{"compound": "non-crystalline InGaZnO4 formed by cooling at 270 kelvin per picosecond", "system": "O atom (neighbours Ga at 1.83 Å (which has 4 O), Zn at 1.93 Å (4 O), In at 2.14 Å (4 O); 2.96 Å from the defect) at an O vacancy holding one H (charge 0; as H on metal; the missing O was bonded to 2 In and 2 Zn; nearest metals Zn at 1.7 Å, Zn at 1.8 Å, Ga at 2.7 Å, In at 2.7 Å and Ga at 3.3 Å)", "method": "r²SCAN", "remark": "a learned potential made the glass; it may ionize in a larger cell; this form is never the stable one in HSE06", "net s spin on the atom (in its PAW sphere) [electrons]": 0.013, "net p spin on the atom (in its PAW sphere) [electrons]": 0.086}
{"compound": "a-In–Ga–Zn–O with cation ratio In:Ga:Zn = 1:1:4", "system": "In atom (neighbours O at 2.13, 2.22, 2.22 and 2.25 Å; H at 1.95 Å; nearest metal Zn at 3.15 Å; 1.95 Å from the defect) at an O vacancy with one H 3.6 Å away (charge 0; as H on metal; the missing O was bonded to 2 In and 2 Zn; the metals nearest to the vacant site are In at 1.9 Å, In at 2.2 Å, Zn at 2.3 Å, Zn at 2.5 Å and In at 3.5 Å)", "method": "HSE06 on r²SCAN geometries", "remark": "a learned potential made the glass; it may ionize in a larger cell; this form is never the stable one in HSE06", "net s spin on the atom (in its PAW sphere) [electrons]": 0.040, "net p spin on the atom (in its PAW sphere) [electrons]": 0.045, "net d spin on the atom (in its PAW sphere) [electrons]": 0.009}
{"compound": "a-InGaO (In:Ga = 1:5)", "system": "Ga atom (neighbours O at 1.86, 1.90, 1.91 and 1.97 Å; nearest metal Ga at 2.79 Å; 1.82 Å from the defect) at an O vacancy with one H 3.0 Å away (charge 0; as H on metal; the missing O was bonded to 3 Ga; the metals nearest to the vacant site are Ga at 1.6 Å, Ga at 1.8 Å, Ga at 2.2 Å, Ga at 3.5 Å and Ga at 3.5 Å)", "method": "LAK on r²SCAN geometries", "remark": "a learned potential made the glass; this form is never the stable one in HSE06", "net s spin on the atom (in its PAW sphere) [electrons]": 0.019, "net p spin on the atom (in its PAW sphere) [electrons]": 0.024, "net d spin on the atom (in its PAW sphere) [electrons]": 0.015}